First-principles data

the TiSiC2 (11-20) surface (#156) (9.7 Å film) was studied in DFT (PBEsol), where its ⟨dNN⟩ equals 1.879 angstrom, its z_max − z_min of the slab's atomic positions equals 8.446 angstrom and its minimum distance between any two atoms equals 1.792 angstrom.
Within PET-OMat-S (machine-learned potential), BaPbSn2S4 (#12) is found to have a min. optical phonon freq. at Γ (imag. as negative) of 34.01 cm-1.
Within DFT (PBEsol), the (10-10) surface of BaZnO2 (P3121) (17.0 Å film) is found to have a conduction band minimum below the vacuum level of 2.24 eV.
Within MACE-MPA-0 (machine-learned potential), a neutral missing Ge atom (site 3 of 3) in Ge3Sn2SiN8 (#6) (28-atom cell, from the pure elements) is found to have a formation enthalpy of 8.30 eV.